First-principles data

| compound | space group | system | functional | remark | magnetization M [μ_B/atom] |
|---|---|---|---|---|---|
| MnAl (manganese aluminum) | P4/mmm | - | DFT-LDA | - | 1.2 |
| Fe5Pt | R-3m | - | r2SCAN meta-GGA | not the ground state | 2.5 |
| CeAgCd2 | Fm-3m | (110) face, 5.0 Å thin film | r2SCAN meta-GGA | - | 0.3 |
| CoPt3Ni2 | C2/m | (100) face, 6.5 Å thin film | PBEsol+SOC | - | 0.8 |
| Cu3Au-type Mn3Sb | - | (111) face, 8.7 Å thin film | rev-vdW-DF2 | - | 2.0 |
| MnAlSi | P4/nmm | - | optB86b-vdW | - | 0.5 |
| Sc3CoCu2 | P4/mmm | (101) face, 9.0 Å thin film | DFT (PBEsol) | - | 0.0 |
| Li2TlMnBr6 | P-1 | (100) surface, 10.4 Å film | HSEsol | - | 0.4 |